First-principles data

Task: estimate the r2SCAN-D4//ωB97X-D3(BJ) result for dissociative electron attachment to gas-phase HOF yielding OF⁻ + H (remark: not checked against measurements).
Answer: thermochemical threshold at 0 K 1.97 eV

Q: What does RPBE give for diffusion of the Ni vacancy in bulk NiAl (remark: the same calculation in r2SCAN missed its lab check)?
A: The migration energy (Em) is 2.38 eV.

Q: What does r2SCAN+rVV10 give for pseudomorphic Rh on Ru(0001) (remark: this method missed its lab check on wetting)?
A: The ΔEf (ML 1) per atom vs. unstrained bulk metal, negative for wetting is -0.30 eV, the energy cost per atom of growing monolayer 2 from strain-free bulk metal is 0.06 eV, the energy cost per atom of growing monolayer 3 from strain-free bulk metal is 0.03 eV, the Δγ = (EML/sub − E_sub − N E_bulk)/A is -0.75 J m-2, the Eb(1 ML) = (E_slab + N E_atom − EML/slab)/N is 6.08 eV and the energy per film atom to move the first monolayer from on top of the substrate to just below its top layer is 0.45 eV.

Q: What does ωB97X-D3(BJ) give for the gas-phase reaction Ti(N(CH3)2)4 + SiH(NH2)3 → TiH(N(CH3)2)3 + Si(NH2)3(N(CH3)2) (second reactant: a molecular model of a hydride on nitride; surface modeled: silicon nitride)?
A: The Ti–N bond distance (reacting bond, first reactant) is 1.90 Å, the MBO of the reacting Ti–N bond in reactant 1 is 0.96, the Hirshfeld charge q_Ti in reactant 1 is 0.51 e, the length of the reacting Si–H bond in the second reactant is 1.49 Å, the MBO of the reacting Si–H bond in reactant 2 is 0.95 and the Hirshfeld charge on Si in the second reactant is 0.42 e.

Q: What does binary-encounter-Bethe (BEB) theory on Hartree-Fock orbitals with an ωB97M-V threshold give for gaseous AlMe(PH3) (name: methyl(phosphine)aluminium) (remark: not checked against measurements)?
A: The total ionisation cross section σ_ion for 8 eV electrons is 0.448 Å², the total ionisation cross section σ_ion for 10 eV electrons is 1.44 Å², the total ionisation cross section σ_ion for 12 eV electrons is 2.42 Å², the total ionisation cross section σ_ion for 15 eV electrons is 3.96 Å², the total ionisation cross section σ_ion for 20 eV electrons is 6.94 Å² and the total ionisation cross section σ_ion for 30 eV electrons is 10.3 Å².

Task: estimate the PBEsol on HSE06 geometries result for a vacant hafnium site (Va_{Hf}) in baddeleyite-type hafnia (charge +1, spin 1/2, about C1 symmetry, nucleus: O with 3 Hf at 2.04 to 2.10 Å, 2.82 Å from the atom with the most spin) (remark: a lower, rearranged state exists; the state is in doubt; the sign means little, as η is near 1).
Answer: nuclear quadrupole coupling constant of ¹⁷O 0.93 MHz

Task: estimate the scalar-relativistic r2SCAN result for a pair of neutral Ge and Hf atoms in vacuum (most stable electronic state found, E = 0 for the dissociated atoms) (remark: not checked against measurements; lacks spin-orbit coupling, which matters here).
Answer: interaction energy at a separation of 1 Å 174.3 eV, interaction energy at a separation of 1.1 Å 110.1 eV, interaction energy at a separation of 1.2 Å 69.82 eV, interaction energy at a separation of 1.3 Å 44.41 eV, interaction energy at a separation of 1.4 Å 28.21 eV and interaction energy at a separation of 1.5 Å 17.64 eV

Q: What does r2SCAN+rVV10 give for polar orthorhombic (Pca21) Hf0.5Zr0.5O2 with Gd on 6.25% of the cation sites and compensating vacancies on 1.56% of the O sites ((001) film at +1% biaxial strain, one quasi-random Hf15Zr15Gd2O63 cell)?
A: The mean BEC of Gd is 4.02 e, the mean BEC of Hf is 5.22 e, the mean BEC of Zr is 5.29 e and the mean BEC of O is -2.63 e.

Task: estimate the PBE0-D3(BJ) result for gaseous PbF3.
Answer: Pb-L bond length (L bound through F) 2.026 Å, IAO atomic charge at the Pb centre 1.59 e and Bader partial charge on the Pb centre 1.85 e

Task: estimate the r2SCAN+rVV10 result for the etch step (*N)2(*NH)Zr(NH2) + HF(g) → (*N)2(*NH)ZrF + NH3(g) (HF replacing NH2; Zr in place of the reacting Si atom; the site also has a dative bond to *NH) on β-Si3N4(0001) with 6.0 NH2 and 6.0 NH per nm² (1.50 nm² cell).
Answer: slab valence band maximum (VBM) including surface states, relative to vacuum, before reaction -4.28 eV, lowest unoccupied level of the slab relative to the vacuum level before reaction -0.63 eV, slab HOMO energy vs. vacuum after reaction, with any gas-phase product removed -4.55 eV and E_LUMO of the reacted slab (E_vac = 0, any gas product removed) -0.72 eV

Q: What does rev-vdW-DF2 give for Se-substitutional Sn in freestanding ML InSe (remark: such values missed their lab check)?
A: The acceptor level (0/-) above Ev is 1.55 eV, the acceptor level (0/-) below Ec is -0.09 eV, the (0/-1) transition level referenced to vacuum is -4.60 eV, the double acceptor level (-/2-) above Ev is 1.85 eV, the double acceptor level (-/2-) below Ec is -0.38 eV and the (-1/-2) transition level referenced to vacuum is -4.31 eV.

Q: What does LAK ΔSCF on r2SCAN geometries give for an O atom (neighbours Zn at 2.03 Å (which has 4 O), In at 2.12 Å (6 O), In at 2.26 Å (6 O), In at 2.42 Å (5 O); 3.22 Å from the defect) at interstitial H (charge -1; as H on metal; nearest metals In at 1.8 Å, Zn at 1.9 Å, Zn at 2.1 Å, Zn at 2.3 Å and In at 3.2 Å) in a-InGaZnO4 (cooling rate 3 K/ps) (remark: not checked against measurements; a learned potential made the glass; usually not the lowest form at this charge; includes a lasting rearrangement of the glass; without the cell's charged background, about 0.2 eV higher per unit of positive charge)?
A: The O 1s BE shift vs. mean O BE of the defect-free film is -0.19 eV.